AuCu7In4 (P-3m1, trigonal); r2SCAN; average DOS within approximately ±0.4 eV of the Fermi level: 0.217 states/eV per atom
Cd3S2Se (P3m1), -3% biaxial strain in the (0001) plane; GW (G0W0@PBE); calculated direct gap Eg,dir: 1.168 eV
HfTiSe4 (Cmmm); PET-OMat-S (machine-learned potential); wavenumber of the lowest-lying optical phonon at the Brillouin zone centre (negative if imaginary): -54.89 cm-1
ordered Hf0.5Zr0.5C (R-3m, rhombohedral), +3.6% shear, axes [0001] and [1-100]; MACE-MPA-0 (machine-learned potential); strain energy per atom: 10.15 meV per atom; shearing stress (τ): 6.928 GPa
B2PN (P-4m2), -2.4% biaxial strain in the (001) plane; PBE+D3 (remark: doubtful); electron band mass: 0.27 m₀
Cu2SSe (P-6m2), at 12 GPa; PBE; average DOS within approximately ±0.4 eV of the Fermi level: 0.301 states/eV per atom
antimony telluride (Sb2Te3) (Pnma, orthorhombic); PBE+D3(BJ) (remark: doubtful); static k value: 116 [expt.: Sb2Te3 (phase not stated): static permittivity 36.5 (along c, 80 K)]
Hf3N2O3 (Cmcm, orthorhombic); PBE; calculated direct gap Eg,dir: 3.470 eV
B2 TiPt (Pm-3m), at 9 GPa; AM05+SOC; average DOS within approximately ±0.2 eV of the Fermi level: 1.320 states/eV per atom; mean magnitude of the group velocity on the Fermi surface: 3.924 10⁵ m/s
WSiAs (P4/nmm, tetragonal), using the TaSiAs cell parameters; PET-OMAD-S (machine-learned potential) (remark: without LO-TO splitting); highest-frequency Γ mode without LO–TO splitting: 444 cm-1
Cu2FI (Pmc21, orthorhombic); PBE; calculated Eg: 1.1 eV
NbSnS4 (P-3m1); r²SCAN+rVV10 (remark: without LO-TO splitting); highest-frequency Γ mode without LO–TO splitting: 383 cm-1